Computed values

* the gas-phase ligand exchange ScHCl2 + BH3 → ScH2Cl + BH2Cl: collision-limit rate theory on PW6B95-D3(BJ)//ωB97X-D3(BJ) (remark: not checked against measurements; no saddle was found, and the real rate may be far lower; the pair may be trapped as a complex) log10 k$_∞$ at 100 °C (upper limit, k$_∞$ in cm³ molecule⁻¹ s⁻¹) -26.6, log10 k$_∞$ at 200 °C (upper limit, k$_∞$ in cm³ molecule⁻¹ s⁻¹) -22.8, log10 k$_∞$ at 300 °C (upper limit, k$_∞$ in cm³ molecule⁻¹ s⁻¹) -20.3, log10 k$_∞$ at 400 °C (upper limit, k$_∞$ in cm³ molecule⁻¹ s⁻¹) -18.5
* protonolysis reaction Ta(CH$_3$O)$_2$F$_3$(g) + CH$_3$OH(g) → Ta(CH$_3$O)$_3$F$_2$(g) + HF(g): collision-limit rate theory on r2SCAN-D4//ωB97X-D3(BJ) (remark: the same calculation in ωB97M-V missed its lab check on rates; no saddle was found, and the real rate may be far lower) log10 k$_∞$ at 100 °C (upper limit, k$_∞$ in cm³ molecule⁻¹ s⁻¹) -14.5, log10 k$_∞$ at 200 °C (upper limit, k$_∞$ in cm³ molecule⁻¹ s⁻¹) -13.7, log10 k$_∞$ at 300 °C (upper limit, k$_∞$ in cm³ molecule⁻¹ s⁻¹) -13.1, log10 k$_∞$ at 400 °C (upper limit, k$_∞$ in cm³ molecule⁻¹ s⁻¹) -12.7